DFT results

Crystal & Case & Theory & Remark & Result \\
\hline
pristine W(110) & Cl atom (in Cl4Ta; bonded to Ta, and to W of the surface; one of 3 alike) of reacted TaCl5 (split into Cl4Ta (on W) and Cl (on W)), θ = 0.88 nm⁻² & RPBE ΔSCF on r2SCAN+rVV10 geometries & not checked against measurements; other products may be lower & ΔEB(Cl 2p3/2) + Φ(adsorbate-free surface), relative to the average over 5 Cl bonded to Ta in gaseous TaCl5 -2.18 eV \\
pristine CoSi2(111) terminated by a complete Si–Co–Si triple layer & Cl atom (bonded to W) of intact adsorbed WOCl4, θ = 0.91 nm⁻² & PBEsol ΔSCF on r2SCAN+rVV10 geometries & not checked against measurements; partly dissociated, with a bond stretched by over 18%; at best metastable, as a reacted form is lower; a charge-transfer final state, so the main line may lie higher & Cl 2p3/2 binding energy shift relative to Cl bonded to W in gas-phase WOCl4 (work function of the adsorbate-free surface added) -2.66 eV \\
a-HfO2 (6.7 F/nm²) & Cl atom (in Cl5Si2; bonded to Si; one of 4 alike) of reacted Si2Cl6 (split into Cl5FSi2 (with F from the slab, on Hf) and Cl (on Hf)), θ = 0.84 nm⁻² & r2SCAN ΔSCF on r2SCAN+rVV10 geometries & not checked against measurements; one small patch, and a learned potential made the glass; the surface is metastable, as it has a lower form; other products may be lower & ΔBE(Cl 2p3/2) vs. Cl bonded to Si in Si2Cl6(g) -0.29 eV; initial-state component of the Cl 2p3/2 binding energy shift with respect to Cl bound to Si in gaseous Si2Cl6 0.61 eV; core-hole screening part of the Cl 2p3/2 CLS relative to Cl bonded to Si in an isolated Si2Cl6 molecule -0.90 eV \\
NH-terminated TiN(111) (1 ML of NH on the sites of the next N layer) & Cl atom (bonded to Al; accepting 2 H bonds from N) of intact adsorbed AlMe2Cl, θ = 1.08 nm⁻² & r2SCAN ΔSCF on r2SCAN+rVV10 geometries & not checked against measurements; an idealized termination; a bond of the surface opens; the hole is probably overscreened in this small cell & core-level Cl 2p3/2 binding-energy shift (relative to Cl bonded to Al in gaseous AlMe2Cl, after adding the adsorbate-free surface's work function) -4.08 eV; final-state (screening) part of the Cl 2p3/2 shift (relative to Cl bonded to Al in gaseous AlMe2Cl, after adding the adsorbate-free surface's work function) -1.83 eV \\
fluorinated α-Al2O3(1-102) (8.2 nm⁻² terminal F, 8.2 nm⁻² bridging F) & Cl atom (in Cl3Hf; bonded to Hf; one of 3 alike) of reacted HfCl4 (split into Cl3Hf (on F) and Cl (on Al)), θ = 0.82 nm⁻² & r2SCAN ΔSCF on r2SCAN+rVV10 geometries & not checked against measurements; the surface is metastable, as it has a lower form; other products may be lower & ΔBE(Cl 2p3/2) vs. Cl bonded to Hf in HfCl4(g) 1.35 eV; initial-state component of the Cl 2p3/2 binding energy shift with respect to Cl bound to Hf in gaseous HfCl4 2.04 eV; core-hole screening part of the Cl 2p3/2 CLS relative to Cl bonded to Hf in an isolated HfCl4 molecule -0.69 eV \\
bare Ge(100), with buckled dimers (p(2×2)) & Cl atom (in Cl5Si2; bonded to Si; Cl-Si 2.08 Å) of reacted Si2Cl6 (split into Cl5Si2 (on Ge) and Cl (on Ge)), coverage 0.78 per nm² & PBEsol ΔSCF on r2SCAN+rVV10 geometries & not checked against measurements; other products may be lower & ΔBE(Cl 2p3/2) vs. Cl bonded to Si in Si2Cl6(g) -1.63 eV \\
a-Ta2O5 with OH coverage of 4.7 nm⁻² & Cl atom (in Cl3Ti; bonded to Ti; accepting an H bond from O; one of 3 alike) of the adsorbed product of the step O-H* + TiCl4 → O-TiCl3* + HCl, θ = 0.79 nm⁻² & r2SCAN ΔSCF on r2SCAN+rVV10 geometries & not checked against measurements; one small patch, and a learned potential made the glass; the surface is metastable, as it has a lower form; the product may have lower forms & ΔBE(Cl 2p3/2) vs. Cl bonded to Ti in TiCl4(g) -2.87 eV; initial-state component of the Cl 2p3/2 binding energy shift with respect to Cl bound to Ti in gaseous TiCl4 -1.67 eV; core-hole screening part of the Cl 2p3/2 CLS relative to Cl bonded to Ti in an isolated TiCl4 molecule -1.20 eV \\
pristine Cu(100) & Cl atom (in Cl5Si2; bonded to Si; Cl-Si 2.08 Å) of reacted Si2Cl6 (split into Cl5Si2 (on Cu) and Cl (on Cu)), θ = 0.99 nm⁻² & RPBE ΔSCF on r2SCAN+rVV10 geometries & not checked against measurements; other products may be lower & Cl 2p3/2 binding energy shift relative to Cl bonded to Si in gas-phase Si2Cl6 (work function of the adsorbate-free surface added) -2.20 eV \\
bare monoclinic ZrO2(-111) & Cl atom (bonded to Ta; Cl-Ta 2.32 Å) of intact adsorbed TaCl5, coverage 0.75 per nm² & PBEsol ΔSCF on r2SCAN+rVV10 geometries & not checked against measurements & Cl 2p3/2 core-level shift vs. the mean of the 5 Cl atoms bonded to Ta in gas-phase TaCl5 -2.31 eV \\
hydroxylated cubic bixbyite Y2O3(111) (3.1 bridging OH/nm²) & Cl atom (in ClMoO2; bonded to Mo, and to Y of the surface) of reacted MoO2Cl2 (split into ClMoO2 (on O and Y) and Cl (on Y)), θ = 0.52 nm⁻² & r2SCAN ΔSCF on r2SCAN+rVV10 geometries & not checked against measurements; other products may be lower & ΔBE(Cl 2p3/2) vs. Cl bonded to Mo in MoO2Cl2(g) -3.92 eV; initial-state component of the Cl 2p3/2 binding energy shift with respect to Cl bound to Mo in gaseous MoO2Cl2 -2.79 eV; core-hole screening part of the Cl 2p3/2 CLS relative to Cl bonded to Mo in an isolated MoO2Cl2 molecule -1.13 eV \\
H-terminated Si0.5Ge0.5(100)-(2×1) (one H per dimer atom) & Cl atom (bonded to Ta; Cl-Ta 2.26 Å) of intact adsorbed TaCl5, θ = 0.82 nm⁻² & r2SCAN ΔSCF on r2SCAN+rVV10 geometries & not checked against measurements; one random arrangement of the alloy & Cl 2p3/2 core-level shift vs. the mean of the 5 Cl atoms bonded to Ta in gas-phase TaCl5 -1.58 eV; initial-state term of the Cl 2p3/2 core-level binding-energy shift relative to Cl with an Ta neighbour in gaseous TaCl5, averaged over 5 such atoms -0.18 eV; core-hole screening (final-state) term of the Cl 2p3/2 shift relative to Cl bonded to Ta in gaseous TaCl5, a 5-atom average -1.40 eV \\
Ru(0001)-(2×2) with 0.25 ML of O in hcp sites & Cl atom (bonded to 3 Ru of the surface; one of 2 alike) of reacted WCl6 (split into Cl4W (on O and Ru) and 2 × Cl (on Ru)), θ = 0.99 nm⁻² & PBEsol ΔSCF on r2SCAN+rVV10 geometries & not checked against measurements; other products may be lower & Cl 2p3/2 binding energy shift relative to Cl bonded to W in gas-phase WCl6 (work function of the adsorbate-free surface added) -1.86 eV \\
pristine Pt(111) & Cl atom (in Cl2Si; bonded to Si; one of 2 alike) of reacted Si2Cl6 (split into Cl3Si (on Pt), Cl2Si (on Pt) and Cl (on Pt)), θ = 0.94 nm⁻² & PBEsol ΔSCF on r2SCAN+rVV10 geometries & not checked against measurements; other products may be lower & Cl 2p3/2 binding energy shift relative to Cl bonded to Si in gas-phase Si2Cl6 (work function of the adsorbate-free surface added) -1.88 eV \\
bare 4H-SiC(11-20) & Cl atom (bonded to Si, and to Si of the surface) of intact adsorbed SiMe3Cl, coverage 0.93 per nm² & r2SCAN ΔSCF on r2SCAN+rVV10 geometries & not checked against measurements; at best metastable, as a reacted form is lower & Cl 2p3/2 core-electron binding energy (CEBE) shift referenced to Cl attached to Si in an isolated Si(CH3)3Cl molecule 0.49 eV; initial-state part of the Cl 2p3/2 shift (relative to Cl bonded to Si in gaseous SiMe3Cl) 2.45 eV; final-state (screening) part of the Cl 2p3/2 shift (relative to Cl bonded to Si in gaseous SiMe3Cl) -1.96 eV \\
bare (0001) β-Si3N4 & Cl atom (bonded to Si of the surface) of the adsorbed product of the step SiCl3* → SiCl2* + Cl* (earlier: Si2Cl6 dissociates at its bond to SiCl3; SiCl3 = trichlorosilyl), θ = 0.67 nm⁻² & HSE06 ΔSCF on r2SCAN+rVV10 geometries & not checked against measurements; the surface is metastable, as it has a lower form; the product may have lower forms & ΔBE(Cl 2p3/2) vs. Cl bonded to Si in Si2Cl6(g) -2.14 eV \\
pristine Co(0001) & Cl atom (bonded to 3 Co of the surface) of adsorbed atomic Cl, θ = 1.19 nm⁻² & RPBE ΔSCF on r2SCAN+rVV10 geometries & not checked against measurements & Cl 2p3/2 binding energy shift relative to Cl bonded to H in gas-phase HCl (work function of the adsorbate-free surface added) -3.86 eV \\
bare bixbyite In2O3(111) & Cl atom (in Cl2HSi; bonded to Si; Cl-Si 2.11 Å) of reacted SiHCl3 (split into Cl2HSi (on O) and Cl (on In)), coverage 0.56 per nm² & r2SCAN ΔSCF on r2SCAN+rVV10 geometries & not checked against measurements; other products may be lower & ΔBE(Cl 2p3/2) vs. Cl bonded to Si in SiHCl3(g) -0.83 eV; initial-state component of the Cl 2p3/2 binding energy shift with respect to Cl bound to Si in gaseous SiHCl3 0.58 eV; core-hole screening part of the Cl 2p3/2 CLS relative to Cl bonded to Si in an isolated SiHCl3 molecule -1.41 eV \\
(0001)-oriented wurtzite-phase ZnO, surface-hydroxylated to 5.6 bridging OH groups/nm² & Cl atom (in ClHOSn; bonded to Sn) of the adsorbed product of the step O-SnCl3* + H2O → O-SnCl2(OH)* + HCl (earlier: SnCl4 binds at O-H and loses Cl as HCl), θ = 0.92 nm⁻² & r2SCAN ΔSCF on r2SCAN+rVV10 geometries & not checked against measurements; the slab has an unscreened polarization field; the product may have lower forms; less sure, as electrons probably drifted into a level that the hole pulls down & ΔBE(Cl 2p3/2) vs. Cl bonded to Sn in SnCl4(g) -4.04 eV; core-hole screening part of the Cl 2p3/2 CLS relative to Cl bonded to Sn in an isolated SnCl4 molecule -1.12 eV \\
bare Si(100) in the p(2×2) buckled-dimer reconstruction & Cl atom (bonded to Si of the surface; one of 2 alike) of reacted MoCl5 (split into Cl3Mo (on Si) and 2 × Cl (on Si)), θ = 0.85 nm⁻² & r2SCAN ΔSCF on r2SCAN+rVV10 geometries & not checked against measurements; other products may be lower & ΔBE(Cl 2p3/2) vs. Cl bonded to H in HCl(g) -3.35 eV; initial-state component of the Cl 2p3/2 binding energy shift with respect to Cl bound to H in gaseous HCl -0.13 eV; core-hole screening part of the Cl 2p3/2 CLS relative to Cl bonded to H in an isolated HCl molecule -3.22 eV \\